Calculated properties

β-Si$_3$N$_4$ in P6$_3$/m, B-Hf pair (B$_{Si}$–Hf$_{Si}$), 0 charge state, S = 1/2, symmetry close to Cs by PBEsol on HSE06 geometries -> total boron spin population -0.01 electrons, total hafnium spin population 0.00 electrons, total nitrogen spin population 0.99 electrons, total silicon spin population 0.02 electrons
amorphous ternary oxide containing indium and gallium in a mole ratio of 1 to 1, O atom (bonded to 3 In and 1 Ga; 2.85 Å from the defect) at interstitial H (charge +1; as a hydroxyl; nearest metals Ga at 2.4 Å, In at 2.6 Å, In at 2.6 Å, In at 2.7 Å and In at 2.9 Å) by r²SCAN (remark: not checked against measurements; a learned potential made the glass; without the cell's charged background, about 0.2 eV higher per unit of positive charge; with the core hole its sign may differ) -> O 1s binding energy shift in the initial-state approximation, relative to the O mean in the pristine film -0.03 eV, defect-induced initial-state shift in the O 1s binding energy of the same atom 0.14 eV